Computed values

1. ScFe12 in I4/mmm: r²SCAN worst-axis ρ_0λ 18.3 ×10⁻¹⁶ Ω m², current spin polarisation P 55 %
2. Mg2Pd3In3 in P63/mcm: r²SCAN atomic volume 18.5 Å3/atom
3. La2Ti3O9 in P-1: r²SCAN n-type DOS effective mass 4.9 mₑ, effective density of states in the conduction band at 300 K 2.7e+20 per cm³, energy difference between the first and second conduction bands 0.30 eV, hole effective mass 4.4 mₑ, DOS effective mass m*_DOS (holes) 6.5 mₑ, hole effective density of states (Nv) at 300 K 4.2e+20 per cm³
4. Y2Ni3RuP4 in P-4m2: r²SCAN N(E_F) 0.22 per eV per atom
5. Na3PbIn3Br8 in R-3m: r2SCAN+rVV10 average Bader volume per Na atom 9.7 Å3, average Bader volume per Pb atom 25.0 Å3, average Bader volume per In atom 31.5 Å3, average Bader volume per Br atom 40.7 Å3
6. LiPbAcS3 in P21/m: HSE06 computed energy band gap 2.72 eV
7. Na5CuO2(CO3) in Pmm2: r²SCAN E(VB) − E(VB−1) 0.03 eV
8. MgPtAgIn in F-43m: r²SCAN reflectance dip wavelength 540 nm, reflectivity at the dip 34 %